First-principles data

* LaNiB₃O₇ (space group Cmme): r²SCAN+U vib. free energy (50 K) 105 meV per atom, vib. free energy (100 K) 104 meV per atom, vib. free energy (200 K) 100 meV per atom, vib. free energy (298 K) 90 meV per atom, vib. free energy (600 K) 32 meV per atom, vib. free energy (1000 K) -94 meV per atom